Computed values

## adsorbate-free Mo(110), intact adsorbed Hf(OEt)4, coverage 0.65 per nm²
r²SCAN on r²SCAN+rVV10 geometries results
work function with the adsorbate: 3.60 eV

## bare Pd(111), reacted SiH2Cl2 (split into Cl2Si (on Pd) and 2 × H (on Pd)), coverage 0.95 per nm²
r²SCAN on r²SCAN+rVV10 geometries results
remark: other products may be lower
work function with the adsorbate: 5.42 eV

## bare, distorted (100) surface of cubic TaN, reacted SF4 (split into S (on Ta) and 4 × F (on Ta)), coverage 0.65 per nm²
r²SCAN on r²SCAN+rVV10 geometries results
remark: the thin slab distorts; the surface is metastable, as it has a lower form; other products may be lower
work function with the adsorbate: 4.68 eV